{"compound": "ordered Hf0.5Zr0.5O2", "space_group": "P21, no. 4", "system": "Re_Zr defect, ordered alloy, at the chemical-potential limit that minimizes the defect formation energy, μ_Re = 0 eV and μ_Zr = -6.31 eV referenced to the elements", "method": "r²SCAN with HSE06 band edges", "remark": "not checked against measurements", "formation energy at the VBM for charge state +3 [eV]": -5.17, "formation energy at the VBM for charge state +2 [eV]": -3.54, "formation energy at the VBM for charge state +1 [eV]": -1.65, "formation energy at the VBM for charge state 0 [eV]": 1.43, "formation energy at the VBM for charge state -1 [eV]": 5.65, "formation energy at the VBM for charge state -2 [eV]": 10.29}